{"formula": "amorphous Ga-Zn mixed oxide with a molar Ga-to-Zn ratio of 1:5", "case": "O atom (bonded to 1 Ga and 3 Zn; 2.57 Å from the defect) at an O vacancy with one H 2.5 Å away (charge -1; as H on metal; the missing O was bonded to 1 Ga and 3 Zn; the metals nearest to the vacant site are Ga at 1.6 Å, Zn at 1.6 Å, Zn at 1.7 Å, Zn at 2.5 Å and Ga at 3.2 Å)", "xc": "DFT (r2SCAN)", "remark": "not checked against measurements; a learned potential made the glass; metals trap two of the electrons, and in HSE06 such forms are almost never as stable as charge +1; without the cell's charged background, about 0.2 eV higher per unit of positive charge; with the core hole its sign may differ", "initial-state chemical shift of the O 1s binding energy from its mean in the defect-free film [eV]": 0.20, "initial-state ΔBE(O 1s) vs. the same atom without the defect [eV]": 0.02}
{"formula": "amorphous Ga-Zn mixed oxide with a molar Ga-to-Zn ratio of 5:1", "case": "O atom (bonded to 3 Ga; 2.86 Å from the defect) at interstitial H (charge -1; as H on metal; nearest metals Ga at 1.5 Å, Zn at 2.2 Å, Ga at 2.7 Å, Ga at 3.0 Å and Ga at 3.3 Å)", "xc": "DFT (r2SCAN)", "remark": "not checked against measurements; a learned potential made the glass; usually not the lowest form at this charge; includes a lasting rearrangement of the glass; without the cell's charged background, about 0.2 eV higher per unit of positive charge; with the core hole its sign may differ", "initial-state chemical shift of the O 1s binding energy from its mean in the defect-free film [eV]": 0.34, "initial-state ΔBE(O 1s) vs. the same atom without the defect [eV]": 0.04}
{"formula": "amorphous In-Ga mixed oxide with a molar In-to-Ga ratio of 1:1", "case": "O atom (bonded to 3 In; 3.09 Å from the defect) at an O vacancy (charge 0; the missing O was bonded to 3 In and 1 Ga; nearest metals Ga at 1.6 Å, In at 2.1 Å, In at 2.3 Å, In at 2.6 Å and In at 3.2 Å)", "xc": "DFT (r2SCAN)", "remark": "not checked against measurements; a learned potential made the glass; with the core hole its sign may differ", "initial-state chemical shift of the O 1s binding energy from its mean in the defect-free film [eV]": -0.49, "initial-state ΔBE(O 1s) vs. the same atom without the defect [eV]": 0.04}
{"formula": "glassy InGaZnO4", "case": "O atom (bonded to 2 In, 1 Ga and 1 Zn; 3.52 Å from the defect) at an O vacancy holding one H (charge -1; as H on metal; the missing O was bonded to 1 Ga and 3 Zn; nearest metals Zn at 1.6 Å, Zn at 1.8 Å, Ga at 1.9 Å, Zn at 2.0 Å and In at 3.4 Å)", "xc": "DFT (r2SCAN)", "remark": "not checked against measurements; a learned potential made the glass; metals trap two of the electrons, and in HSE06 such forms are almost never as stable as charge +1; without the cell's charged background, about 0.2 eV higher per unit of positive charge; with the core hole its sign may differ", "initial-state chemical shift of the O 1s binding energy from its mean in the defect-free film [eV]": -0.01, "initial-state ΔBE(O 1s) vs. the same atom without the defect [eV]": -0.12}
{"formula": "amorphous oxide with a metal composition of In:Ga:Zn = 1:4:1", "case": "O atom (bonded to 1 In, 1 Ga and 1 Zn; 2.84 Å from the defect) at an O vacancy holding one H (charge +1; as H on metal; the missing O was bonded to 3 Ga and 1 Zn; nearest metals Ga at 1.8 Å, Ga at 2.0 Å, Ga at 2.4 Å, Zn at 2.6 Å and Ga at 3.6 Å)", "xc": "DFT (r2SCAN)", "remark": "not checked against measurements; a learned potential made the glass; without the cell's charged background, about 0.2 eV higher per unit of positive charge; with the core hole its sign may differ", "initial-state chemical shift of the O 1s binding energy from its mean in the defect-free film [eV]": 0.09, "initial-state ΔBE(O 1s) vs. the same atom without the defect [eV]": 0.03}
{"formula": "amorphous In-Ga mixed oxide with a molar In-to-Ga ratio of 3:1", "case": "O atom (bonded to 3 In and 1 Ga; 3.34 Å from the defect) at interstitial H (charge -1; as a hydroxyl; nearest metals In at 2.5 Å, In at 2.6 Å, In at 2.8 Å, In at 3.0 Å and In at 3.3 Å)", "xc": "DFT (r2SCAN)", "remark": "not checked against measurements; a learned potential made the glass; it may ionize in a larger cell; metals trap two of the electrons, and in HSE06 such forms are almost never as stable as charge +1; without the cell's charged background, about 0.2 eV higher per unit of positive charge; with the core hole its sign may differ", "initial-state chemical shift of the O 1s binding energy from its mean in the defect-free film [eV]": 0.19, "initial-state ΔBE(O 1s) vs. the same atom without the defect [eV]": 0.11}
{"formula": "amorphous In-Zn mixed oxide with a molar In-to-Zn ratio of 2:1", "case": "O atom (bonded to 2 In and 2 Zn; 2.88 Å from the defect) at interstitial H (charge -1; as a hydroxyl; nearest metals Zn at 2.4 Å, Zn at 2.5 Å, Zn at 2.5 Å, Zn at 2.6 Å and In at 3.0 Å)", "xc": "DFT (r2SCAN)", "remark": "not checked against measurements; a learned potential made the glass; it may ionize in a larger cell; metals trap two of the electrons, and in HSE06 such forms are almost never as stable as charge +1; without the cell's charged background, about 0.2 eV higher per unit of positive charge; with the core hole its sign may differ", "initial-state chemical shift of the O 1s binding energy from its mean in the defect-free film [eV]": -0.30, "initial-state ΔBE(O 1s) vs. the same atom without the defect [eV]": -0.25}
{"formula": "amorphous oxide with a metal composition of In:Ga:Zn = 2:3:1", "case": "O atom (bonded to 1 In, 1 Ga and 1 Zn; 2.56 Å from the defect) at an O vacancy holding two H (charge 0; as two H on metals; the missing O was bonded to 2 In and 1 Ga; nearest metals Ga at 1.8 Å, In at 2.1 Å, In at 2.5 Å, Ga at 3.0 Å and Zn at 3.0 Å)", "xc": "DFT (r2SCAN)", "remark": "not checked against measurements; a learned potential made the glass; with the core hole its sign may differ", "initial-state chemical shift of the O 1s binding energy from its mean in the defect-free film [eV]": -0.10, "initial-state ΔBE(O 1s) vs. the same atom without the defect [eV]": 0.24}
{"formula": "amorphous In-Ga-Zn oxide (In:Ga:Zn = 1:3:6)", "case": "O atom (bonded to 1 Ga and 3 Zn; 2.92 Å from the defect) at an O vacancy holding two H (charge +2; as one H on metal and a hydroxyl; the missing O was bonded to 2 Ga and 1 Zn; nearest metals Ga at 1.8 Å, Ga at 1.9 Å, Zn at 2.6 Å, Zn at 3.2 Å and Ga at 3.4 Å)", "xc": "DFT (r2SCAN)", "remark": "not checked against measurements; a learned potential made the glass; without the cell's charged background, about 0.2 eV higher per unit of positive charge; with the core hole its sign may differ", "initial-state chemical shift of the O 1s binding energy from its mean in the defect-free film [eV]": 0.57, "initial-state ΔBE(O 1s) vs. the same atom without the defect [eV]": 0.17}
{"formula": "amorphous Ga-Zn mixed oxide with a molar Ga-to-Zn ratio of 1:1", "case": "O atom (bonded to 1 Ga and 3 Zn; 3.17 Å from the defect) at an O vacancy (charge +2; the missing O was bonded to 2 Ga and 1 Zn; nearest metals Ga at 2.0 Å, Ga at 2.1 Å, Zn at 2.5 Å, Ga at 3.3 Å and Ga at 3.4 Å)", "xc": "DFT (r2SCAN)", "remark": "not checked against measurements; a learned potential made the glass; without the cell's charged background, about 0.2 eV higher per unit of positive charge; with the core hole its sign may differ", "initial-state chemical shift of the O 1s binding energy from its mean in the defect-free film [eV]": 0.32, "initial-state ΔBE(O 1s) vs. the same atom without the defect [eV]": 0.30}
{"formula": "amorphous Ga-Zn mixed oxide with a molar Ga-to-Zn ratio of 1:2", "case": "O atom (bonded to 1 Ga and 2 Zn; to 2 Ga and 1 Zn without the defect; 1.80 Å from the defect) at an O vacancy with one H 3.8 Å away (charge -1; as H on metal; the missing O was bonded to 2 Ga and 1 Zn; the metals nearest to the vacant site are Zn at 1.7 Å, Ga at 1.8 Å, Zn at 2.1 Å, Zn at 2.4 Å and Zn at 2.8 Å)", "xc": "DFT (r2SCAN)", "remark": "not checked against measurements; a learned potential made the glass; metals trap two of the electrons, and in HSE06 such forms are almost never as stable as charge +1; without the cell's charged background, about 0.2 eV higher per unit of positive charge; with the core hole its sign may differ", "initial-state chemical shift of the O 1s binding energy from its mean in the defect-free film [eV]": -0.50, "initial-state ΔBE(O 1s) vs. the same atom without the defect [eV]": -0.19}
{"formula": "amorphous In-Zn oxide (In:Zn = 1:1)", "case": "O atom (bonded to 2 In and 2 Zn; 2.49 Å from the defect) at an O vacancy with one H 4.1 Å away (charge -1; as H on metal; the missing O was bonded to 2 In and 2 Zn; the metals nearest to the vacant site are Zn at 1.6 Å, In at 1.8 Å, In at 2.5 Å, In at 3.1 Å and Zn at 3.3 Å)", "xc": "DFT (r2SCAN)", "remark": "not checked against measurements; a learned potential made the glass; metals trap two of the electrons, and in HSE06 such forms are almost never as stable as charge +1; without the cell's charged background, about 0.2 eV higher per unit of positive charge; with the core hole its sign may differ", "initial-state chemical shift of the O 1s binding energy from its mean in the defect-free film [eV]": 0.12, "initial-state ΔBE(O 1s) vs. the same atom without the defect [eV]": 0.14}
{"formula": "amorphous oxide with a metal composition of In:Ga:Zn = 3:2:1", "case": "O atom (bonded to 2 In and 1 Ga; 3.81 Å from the defect) at an O vacancy holding two H (charge 0; as two H on metals; the missing O was bonded to 1 In, 1 Ga and 1 Zn; nearest metals Ga at 1.8 Å, Zn at 1.9 Å, In at 2.2 Å, Ga at 3.2 Å and Ga at 3.5 Å)", "xc": "DFT (r2SCAN)", "remark": "not checked against measurements; a learned potential made the glass; with the core hole its sign may differ", "initial-state chemical shift of the O 1s binding energy from its mean in the defect-free film [eV]": 0.16, "initial-state ΔBE(O 1s) vs. the same atom without the defect [eV]": 0.10}
{"formula": "amorphous In-Zn mixed oxide with a molar In-to-Zn ratio of 1:5", "case": "O atom (bonded to 1 In and 3 Zn; 2.70 Å from the defect) at interstitial H (charge +1; as a hydroxyl; nearest metals Zn at 2.4 Å, Zn at 2.4 Å, Zn at 2.5 Å, In at 2.7 Å and Zn at 2.7 Å)", "xc": "DFT (r2SCAN)", "remark": "not checked against measurements; a learned potential made the glass; without the cell's charged background, about 0.2 eV higher per unit of positive charge; with the core hole its sign may differ", "initial-state chemical shift of the O 1s binding energy from its mean in the defect-free film [eV]": 0.31, "initial-state ΔBE(O 1s) vs. the same atom without the defect [eV]": 0.42}
{"formula": "amorphous In-Ga-Zn oxide (In:Ga:Zn = 2:1:1)", "case": "O atom (bonded to 1 In, 1 Ga and 1 Zn; 2.91 Å from the defect) at an O vacancy with one H 3.1 Å away (charge -1; as H on metal; the missing O was bonded to 1 Ga and 2 Zn; the metals nearest to the vacant site are Zn at 1.6 Å, Ga at 1.6 Å, Zn at 2.2 Å, Zn at 2.6 Å and In at 3.3 Å)", "xc": "DFT (r2SCAN)", "remark": "not checked against measurements; a learned potential made the glass; the structure isn't a minimum in HSE06; it may ionize in a larger cell; metals trap two of the electrons, and in HSE06 such forms are almost never as stable as charge +1; without the cell's charged background, about 0.2 eV higher per unit of positive charge; with the core hole its sign may differ", "initial-state chemical shift of the O 1s binding energy from its mean in the defect-free film [eV]": -0.30, "initial-state ΔBE(O 1s) vs. the same atom without the defect [eV]": -0.14}
{"formula": "amorphous In-Zn mixed oxide with a molar In-to-Zn ratio of 1:3", "case": "O atom (bonded to 4 Zn; 3.84 Å from the defect) at an O vacancy with one H 2.4 Å away (charge -1; as H on metal; the missing O was bonded to 1 In and 3 Zn; the metals nearest to the vacant site are In at 1.7 Å, Zn at 1.8 Å, Zn at 2.0 Å, Zn at 2.3 Å and In at 3.3 Å)", "xc": "DFT (r2SCAN)", "remark": "not checked against measurements; a learned potential made the glass; it may ionize in a larger cell; metals trap two of the electrons, and in HSE06 such forms are almost never as stable as charge +1; without the cell's charged background, about 0.2 eV higher per unit of positive charge; with the core hole its sign may differ", "initial-state chemical shift of the O 1s binding energy from its mean in the defect-free film [eV]": -0.70, "initial-state ΔBE(O 1s) vs. the same atom without the defect [eV]": -0.10}